- electron-induced ion-pair dissociation of gaseous Sn(GeH3)Cl3 into GeH3⁺ and SnCl3⁻: r2SCAN-D4//ωB97X-D3(BJ) (remark: not checked against measurements) 0 K thermochemical limit for the reaction 6.65 eV
- freestanding (101)-oriented rutile TiO2 (P42/mnm) film 6 cation layers thick, 2×1 cell, with 1 × (O replaced by 2 F) on each face per 50 Å² cell: one-shot HSE06 on r2SCAN+rVV10 orbitals and geometries (remark: not checked against measurements; the k-mesh can miss a band edge) IP (average of both sides) 8.43 eV
- loss of one O atom from adsorbed MoO2Br2 to the Mo(110) surface, leaving MoOBr2* and O*, at a bromine precoverage of 3.6 atoms per nm², lateral cell area: 1.12 nm²: harmonic transition-state theory on rev-vdW-DF2 (remark: this method missed its lab check on clean surfaces' barriers; the layer rearranges into a higher form than its reference, and a lower one may exist; it may split as it lands; may be too fast, as any rise to the separated fragments isn't counted) lg(k_fwd/s⁻¹) at 200 °C 5.4, lg(k_fwd/s⁻¹) at 300 °C 6.7, lg(k_fwd/s⁻¹) at 400 °C 7.7
- hydroxylated MgO(111), with 13.1 bridging OH per nm², band of the bend of OH bonded to three Mg and Mo (the higher in wavenumber of 2 such; one mode per cell) at the reacting site after the step O-H* + MoO2Cl2 → O-MoO2Cl* + HCl, 0.9 nm² cell: PBEsol (remark: such values missed their lab check in r2SCAN+rVV10; the product may have lower forms) vibrational frequency in the harmonic approximation 816 cm⁻¹
- amorphous Al2O3 with 7.2 OH/nm², benzenethiol adsorbed, 1.11 nm² supercell, gas pressure 10 Pa: transition-state theory on rev-vdW-DF2//r2SCAN+rVV10 (remark: not checked against measurements; one patch of a glass that a learned potential made; the slab has a lower form) base-10 logarithm of the equilibrium fractional coverage of the intact adsorbate at 250 °C, without reactions -4.9
- isolated neutral Cl–Sr atom pair, pair potential normalized to the Coulomb repulsion of the bare nuclei, lowest electronic state obtained: scalar-relativistic r2SCAN (remark: not checked against measurements) screening function Φ(R = 0.2 Å) 0.253, screening function Φ(R = 0.25 Å) 0.193, screening function Φ(R = 0.3 Å) 0.151, screening function Φ(R = 0.35 Å) 0.122, screening function Φ(R = 0.4 Å) 0.101, screening function Φ(R = 0.45 Å) 0.0823
- amorphous InGaZnO4 (a-InGaZnO4), In atom (bonded to 4 O and 1 H; to 6 O without the defect; 1.91 Å from the defect) at an O vacancy holding one H (charge -1; as H on metal; the missing O was bonded to 1 In, 1 Ga and 1 Zn; nearest metals Ga at 1.4 Å, In at 1.7 Å, Zn at 2.2 Å, Zn at 3.3 Å and In at 3.5 Å): HSE06 on r2SCAN geometries (remark: such values missed their lab check, which had only other elements; a learned potential made the glass; metals trap two of the electrons, and in HSE06 such forms are almost never as stable as charge +1) QCC C_Q for In-115 126 MHz
- lone nickel atom on a free-standing one-layer 1H-WS2 membrane with one vacant S column (two S atoms missing), at the transition state for crossing the sheet: r2SCAN+rVV10 distance of the atom from the monolayer mid-plane 0.68 Å, Bader charge on the Ni atom -0.59 e, Hirshfeld spin population of Ni, N↑ − N↓ 0.00 Bohr magnetons, total spin moment M_tot 0 Bohr magnetons, minimum Ni–W distance 2.20 Å, energy required to deform the sheet 3.20 eV
- 3C-SiC (space group F-43m), B on Si's site next to O on C's site, in its lowest form at each charge: HSE06 (remark: not checked against measurements) defect relaxation volume in charge state +1 at E_F = E_VBM -6.6 Å³, Ω_rel for q = +1 with E_F at the conduction-band minimum -7.0 Å³, ∂E^f/∂ε_biax, (001) plane, tensile ε > 0, q = +1, E_F = VBM 127 meV/%, dE_f/dε for uniaxial stress ∥ [110] (ε > 0 in tension, q = +1, E_F = E_VBM, min. over orientations) 6 meV/%, maximum strain derivative of the defect formation energy over orientations, uniaxial tension along [110], charge state +1, Fermi level at the VBM 129 meV/%
- SiCl4(a) → SiCl3(a) + Cl(a) on the Si-terminated (10-12) face of TaSi2: RPBE//rev-vdW-DF2 (remark: not checked against measurements) surface reaction energy ΔE, each adsorbate in its own cell -0.56 eV
- isolated neutral K–Cd atom pair, lowest electronic state found, unrestricted calculation: scalar-relativistic r2SCAN net number of unpaired electrons at 0.25 Å 1, net number of unpaired electrons at 0.3 Å 1, net number of unpaired electrons at 0.35 Å 1, net number of unpaired electrons at 0.4 Å 1, net number of unpaired electrons at 0.45 Å 1, net number of unpaired electrons at 0.5 Å 3
- AuAl2 intermetallic (space group Fm-3m), Al_i center, most favourable hollow-site position identified, excluding dumbbell configurations: RPBE + dilute-defect thermodynamics with r2SCAN vibrations (remark: not checked against measurements) log10 c_eq (per lattice site) at 400 °C, stoichiometric composition -10.9, log10 of the equilibrium defect site fraction (per lattice site) at 400 °C, 0.2 at.% Al excess -9.0, log10 of the equilibrium defect site fraction (per lattice site) at 400 °C, 0.2 at.% Au excess -12.7
- Si(111):H (one H atop each top-layer Si atom) at an added H coverage of 6.9 per nm², A = 1.15 nm² per surface cell: r2SCAN+rVV10 (remark: a rebuilt layer, which a real surface needn't reach; from a provisional projection) arithmetic mean of the H-Si ICOHP over added H atoms bonded to 1 Si -6.10 eV, ICOBI_avg (H–Si) for added H with 1 H–Si bonds 0.93
- Si-substituted anatase TiO2 (1 Si on Ti sites per 8 formula units), stress-free, space group P-42m, the ideal anatase cell's axes a ≤ b, single domain at 0 K and fixed strain: LDA (remark: the same calculation in r2SCAN+rVV10 missed its lab check) orientationally averaged static dielectric constant 34.2, static dielectric constant ε_0 in the a direction 39.4, b-axis static dielectric constant 39.4, static dielectric constant along c 23.8
- In-doped m-HfO2 (P21/c), 6.25 cat% In, with 1.56% compensating O vacancies, relaxed lattice parameters and positions (zero stress), one Hf30In2O63 SQS, no configurational averaging: r2SCAN+rVV10 orientationally averaged static dielectric constant, clamped cell 17.0, ε_min^S (static, smallest principal value) 14.1, intermediate principal value of the clamped static dielectric tensor 17.8, largest principal low-frequency dielectric constant, clamped (fixed strain) 19.1
- zirconium oxide ZrO2 (space group P42/nmc), Re_Zr center: r2SCAN with HSE06 band edges highest stable charge q 3 e, lower end of the stable charge-state range -1 e
- gas-phase reaction MoF6 → MoF5 + F: a collision-limit estimate on PBE0-D3(BJ) (remark: not checked against measurements) log10(k∞,max/s⁻¹) at 200 °C -19.9, log10(k∞,max/s⁻¹) at 300 °C -13.2, log10(k∞,max/s⁻¹) at 400 °C -8.5
- one H2O molecule incorporated in a-Ga2O3 (intact or as two OH groups), at a site beside a void where it rests at charge 0 as two hydroxyls, with O bonded to Ga at 1.93 Å, Ga at 2.07 Å, Ga at 2.23 Å, and O bonded to Ga at 1.98 Å, Ga at 2.05 Å: HSE06 (relaxed in HSE06) (remark: a learned potential made the glass; not checked against measurements, and a related check on crystals missed; one site in one model) dissociation energy ΔE_diss (intact molecule → two hydroxyls) -0.25 eV
- gas-phase reaction GeHBr3 → GeHBr2 + Br: ωB97M-V//PBE0-D3(BJ) ΔH_diss(298 K) of the bond 306.9 kJ mol⁻¹, reaction Gibbs energy, Δ_rG, at T = 298 K and p = 1 bar 263 kJ mol⁻¹, reaction Gibbs energy, Δ_rG, at T = 500 K and p = 1 bar 233 kJ mol⁻¹, reaction Gibbs energy, Δ_rG, at T = 700 K and p = 1 bar 202 kJ mol⁻¹
- initially clean wurtzite ZnO (10-10) with 3.0 O per nm² replaced by Cl at 2 Cl per O, A = 1.34 nm² per surface cell: r2SCAN+rVV10 (remark: a rebuilt layer, which a real surface needn't reach) mean net atomic charge (Bader) before modification, surface Zn that gains 1 added Cl neighbours 1.27 e, mean QTAIM (Bader) atomic charge of surface Zn in the modified surface, 1 added Cl attached 1.27 e, average backbond length to O before the modification for surface Zn bound to 1 of the added Cl (intact backbonds only) 1.936 Å, mean bond distance from surface Zn carrying 1 added Cl to its back-bonded O neighbours, intact bonds, after modification 1.949 Å
- amorphous SiO2 with 4.1 OH per nm², reaction O-[C4H12NSi]* + Ru(EtCp)(dmpd) → O-Ru(EtCp)* + [C4H12NSi]dmpd (Ru(EtCp)(dmpd) = (2,4-dimethylpentadienyl)(ethylcyclopentadienyl)ruthenium) at a full inhibitor layer of bis(dimethylamino)dimethylsilane (bound by SiMe2(NMe2)2 + H* → SiC4H12N* + C2H7N; 2.1 per nm²), less one molecule per cell,, 1.45 nm² cell, gas at 10 Pa: transition-state theory on rev-vdW-DF2//r2SCAN+rVV10 (remark: not checked against measurements; from a constrained structure, not a true saddle; one patch of a glass that a learned potential made; the final products' energy is unknown; the reference layer relaxed to a lower form; the slab has a lower form; with estimated vibrations) log10(net TOF / s⁻¹) at 150 °C, without competing reactions -36.4, log10(net TOF / s⁻¹) at 250 °C, without competing reactions -29.7, log10(net TOF / s⁻¹) at 350 °C, without competing reactions -25.2
- wz-AlN with a cation-site Lu concentration of 33.3%, (0001) film, -2% biaxial strain, Al32Lu16N48 SQS cell, homogeneous polarization switching via the h-BN-like structure: LDA (remark: the same calculation in r2SCAN+rVV10 missed its lab check; real films switch at far lower fields) intrinsic coercive field from the maximum slope of the switching path, forward 35.1 MV/cm, intrinsic E_c from the steepest slope of the path (backward) 35.2 MV/cm
- bare Ru(0001) surface, trimethylaluminium adsorbed on a full inhibitor layer of (dimethylamino)trimethylsilane (bound by SiMe3(NMe2) → SiC5H14N* + ½ H2; 1.9 per nm²), less one molecule per cell,, slab cell with a surface area of 1.57 nm²: r2SCAN+rVV10 (remark: not checked against measurements) E_ads of the molecule (negative = bound) -1.94 eV
- decomposition of surface-bound CCF2 to surface-bound CCF and fluorine adatom on Ir(111): RPBE//rev-vdW-DF2 (remark: not checked against measurements) surface reaction energy ΔE, each adsorbate in its own cell 0.74 eV
- wurtzite Al0.67Sc0.33N carrying Be on the cation sublattice at 2.08% site occupancy and O on the anion sublattice at 2.08% site occupancy, unstressed, one Al31Sc16BeN47O SQS, uniform polarity inversion across the flat-layer hexagonal state: HSE06 on r2SCAN+rVV10 geometries (remark: not checked against measurements) switching barrier E_b 86.2 meV per formula unit
- gaseous GaMe3(SMe2), name: (dimethyl sulfide)trimethylgallium: ωB97M-V//ωB97X-D3(BJ) (remark: not checked against measurements; spin-contaminated; not a one-electron transition, so may not be a spectrum's first strong band) anion VDE (anion is a weakly bound complex of fragments) 3.40 eV
- polar orthorhombic (Pca21) ZrO2 with Ce on 9.38% of the cation sites, stress-free, one quasi-random Zr29Ce3O64 cell: r2SCAN+rVV10 average AIM (Bader) charge of Ce 2.41 e, average AIM (Bader) charge of Zr 2.69 e, average AIM (Bader) charge of O -1.33 e
- reaction SiH3SiH* → SiH3* + SiH* on Si-terminated MnP-type RhSi(011) (axes b < a < c): rev-vdW-DF2 (remark: this method missed its lab check) intrinsic activation energy of the surface step, from the adsorbed reactant 0.59 eV
- In-Nb co-doped Pbcn HfO2 (3.12 cat.% In, 3.12 cat.% Nb), relaxed lattice parameters and positions (zero stress), one Hf30InNbO64 SQS, no configurational averaging: LDA (remark: not checked against measurements) shortest pseudocubic lattice parameter 4.878 Å, b_pc (a_pc ≤ b_pc ≤ c_pc) 5.147 Å, longest pseudocubic lattice constant 5.649 Å
- the gas-phase reaction AlH(CH3)F → Al(CH3) + HF: r2SCAN+rVV10//PBE0-D3(BJ) (remark: the same calculation in ωB97M-V missed its lab check on main-group barriers; the saddle lies below the separated products) enthalpy of activation at 298 K for a single step 317.1 kJ mol⁻¹
- CNH2* → CNH* + H* on Al/Ir-terminated IrAl(110): harmonic transition-state theory on r2SCAN+rVV10//rev-vdW-DF2 (remark: the same calculation in rev-vdW-DF2 missed its lab check on barriers) lg(k_fwd/s⁻¹) at 200 °C 0.4, lg(k_fwd/s⁻¹) at 300 °C 2.6, lg(k_fwd/s⁻¹) at 400 °C 4.1, log10 of the reverse rate coefficient in s⁻¹ per surface site at 300 °C, for unit coverages of the reacting species -1.7
- a-Si:H with C_H = 10 at.% (simulation cell: H12Si108), reaction Si-Si + HF → Si-F + H-Si of one molecule with one Si-Si bond, one scissile bond of 2.45 Å, chosen for a low-energy TS, Si under attack linked to 4 Si, leaving-group Si linked to 4 Si at 102°, 114° and 118° to the scissile bond: transition-state theory on r2SCAN+rVV10 (remark: not checked against measurements; a learned potential made the glass; other bonds change too; some cells of the glass have a lower form; the highest of 4 saddles; a higher saddle may lie on the way; no tunnelling or back reaction) lg r at 400 °C (reaction frequency r per bond in s⁻¹, gas uptake equilibrated at 1 bar) 2.4, lg r at 900 °C (reaction frequency r per bond in s⁻¹, gas uptake equilibrated at 1 bar) 4.1